r²SCAN+SOC predicts that the Zr_Hf defect in Hf2Ta2AlC3 (P63/mmc) (doped with 25% zirconium) has an average DOS within approximately ±0.4 eV of the Fermi level of 0.245 states/eV per atom. r²SCAN+rVV10 predicts that Ti6Ga2P (P-62m) has an average DOS within approximately ±0.4 eV of the Fermi level of 0.856 states/eV per atom. DFT-HSE06 predicts that the neutral Va_Pt defect (5-fold site) in La2RuPt3As4 (P-4m2) (30-atom simulation cell) has an average DOS within approximately ±0.4 eV of the Fermi level of 0.389 states/eV per atom. DFT-HSE06 gives the Li_Nb defect (5-fold site) in gamma-Nb4N3 (1 of 20 replaced) an average DOS within approximately ±0.4 eV of the Fermi level of 0.329 states/eV per atom.